r²SCAN on r²SCAN+rVV10 geometries run on unsupported w-ZnO(0001) film (P6_3mc, 7 cation layers), 2×2 cell, with 2 × (OH⁻ added on the positive face and H⁺ added on the negative face), doped with 1 Ca for Zn per 36 Å² cell, dopants in the outermost cation layer at the polarization's positive face (remark: the same calculation in r2SCAN+rVV10 missed its lab check) finished: energy change on moving Ca from the film's middle to the site, negative if favorable = -1.234 eV per Ca